First-principles data

Compound & Space group & System & Functional & Remark & Result \\
\hline
Au3Ag2 & C2/m & at 2 GPa & PBEsol & - & computed band-gap energy 0.0 eV \\
Ti$_{3}$NbN$_{4}$ & No. 139 & - & r2SCAN & - & density of electronic states g(E) within roughly 0.2 eV on either side of the Fermi level 0.432 states/eV per atom \\
RbKS & No. 129 & - & PBEsol & - & computed band-gap energy 2.2 eV \\
Sr$_{3}$SSe$_{2}$ & No. 71 & - & TM & - & computed minimum direct band gap 2.711 eV \\
Cu3Au-type VIr$_{3}$ & - & - & PBEsol & without LO-TO splitting & highest Γ-point phonon frequency 186 cm-1 \\
VTa2 & P-3m1 & on the lattice of VMo2 & r2SCAN & - & computed band-gap energy 0.0 eV \\
CaNiSi & No. 129 & - & HSE06 & - & volume per atom 19 Å3/atom \\
Co$_{2}$NiFe$_{3}$ & No. 12 & - & PBEsol & - & volume per atom 11 Å3/atom \\